Simulation summary

1. inward migration of nitrogen at the stepped (211) surface of iridium, the most weakly bound atom of an adsorbed layer of 9.6 N atoms/nm² (7 per cell), with the others left on the surface, from its most stable site up to 2.15 Å deep to that 2.15 to 4.3 Å deep: r2SCAN+rVV10 + harmonic transition-state theory on rescaled rev-vdW-DF2 geometries and vibrations (remark: not checked against measurements) base-10 logarithm of the rate constant in s⁻¹ at 200 °C -5.9, base-10 logarithm of the rate constant in s⁻¹ at 300 °C -2.6, base-10 logarithm of the rate constant in s⁻¹ at 400 °C -0.2
2. bulkward diffusion of S at Ni(100) (ferromagnetic), 1.8 S atoms/nm², from its most stable site on the surface to that 2.15 to 4.3 Å deep: BEEF-vdW + harmonic transition-state theory on rescaled rev-vdW-DF2 geometries and vibrations (remark: not checked against measurements; rough, as the saddle is mainly a motion of other atoms; the saddle leads to a state with a displaced host atom) base-10 logarithm of the rate constant in s⁻¹ at 200 °C -29.8, base-10 logarithm of the rate constant in s⁻¹ at 300 °C -22.4, base-10 logarithm of the rate constant in s⁻¹ at 400 °C -17.2
3. inward diffusion of H at the ferromagnetic Co(0001) surface, the most weakly bound atom of an adsorbed layer of 14.7 H atoms/nm² (7 per cell), with the others left on the surface, from its most stable site on the surface to that up to 2.15 Å deep, no tunneling: r2SCAN+rVV10 + harmonic transition-state theory on rescaled rev-vdW-DF2 geometries and vibrations (remark: not checked against measurements; the saddle leads to a state with another adatom moved) base-10 logarithm of the rate constant in s⁻¹ at 200 °C 3.4, base-10 logarithm of the rate constant in s⁻¹ at 300 °C 5.1, base-10 logarithm of the rate constant in s⁻¹ at 400 °C 6.3
4. inward diffusion of F at the Si/Ti-terminated TiSi(210) surface, axes b < c < a, the most weakly bound atom of an adsorbed layer of 5.1 F atoms/nm² (5 per cell), with the others left on the surface, from its most stable site on the surface to that up to 2.15 Å deep: rev-vdW-DF2 + harmonic transition-state theory (remark: not checked against measurements) base-10 logarithm of the rate constant in s⁻¹ at 200 °C -9.9, base-10 logarithm of the rate constant in s⁻¹ at 300 °C -6.0, base-10 logarithm of the rate constant in s⁻¹ at 400 °C -3.3
5. Zn2SiO4 (amorphous), reaction Si-O + H2 → Si-H + H-O of one molecule with one Si-O bond, at one 1.61 Å bond picked as typical, with the attacked Si bonded to 4 O, and the leaving O to 1 Si and 2 Zn at angles of 118° and 148° to the bond: transition-state theory on r2SCAN+rVV10 (remark: not checked against measurements; a learned potential made the glass; other bonds change too; may be several orders of magnitude too high; the search is unsure in glasses with a metal; reducing the cations instead may be far more favourable; the highest of 2 saddles; rough, as the saddle's unstable mode wasn't resolved; the attacked bond doesn't fully break; a higher saddle may lie on the way; no tunnelling or back reaction) base-10 logarithm of the unimolecular rate constant in s⁻¹ for reaction of the pre-reactive complex at 25 °C -22.9, log₁₀ of the pseudo-first-order rate constant per bond in s⁻¹, in equilibrium with gas at 1 bar and 25 °C -27.3
6. outward H migration at the mixed Si/Ti termination of C54-TiSi2(131), axes a < b < c, 1.4 H atoms/nm², from its most stable site 2.15 to 4.3 Å deep to that up to 2.15 Å deep, no tunneling: r2SCAN+rVV10 + harmonic transition-state theory on rescaled rev-vdW-DF2 geometries and vibrations (remark: not checked against measurements) base-10 logarithm of the rate constant in s⁻¹ at 200 °C 9.7, base-10 logarithm of the rate constant in s⁻¹ at 300 °C 10.3, base-10 logarithm of the rate constant in s⁻¹ at 400 °C 10.8
7. S out-diffusion at Si-terminated IrSi(011), axes b < a < c, 1.3 S atoms/nm², from its most stable site up to 2.15 Å deep to that on the surface: RPBE + harmonic transition-state theory on rescaled rev-vdW-DF2 geometries and vibrations (remark: not checked against measurements; metastable, as a structure with a displaced host atom lies over 1 eV lower; a whole plane shifted sideways, so it may depend on the slab's size; a lower route may have been missed; the saddle leads to a state with a displaced host atom) base-10 logarithm of the rate constant in s⁻¹ at 200 °C 8.2, base-10 logarithm of the rate constant in s⁻¹ at 300 °C 9.1, base-10 logarithm of the rate constant in s⁻¹ at 400 °C 9.7
8. near-surface B out-diffusion in Nb(110), 1.6 B atoms/nm², from its most stable site up to 2.15 Å deep to that on the surface: RPBE + harmonic transition-state theory on rescaled rev-vdW-DF2 geometries and vibrations (remark: not checked against measurements) base-10 logarithm of the rate constant in s⁻¹ at 200 °C 3.4, base-10 logarithm of the rate constant in s⁻¹ at 300 °C 5.1, base-10 logarithm of the rate constant in s⁻¹ at 400 °C 6.3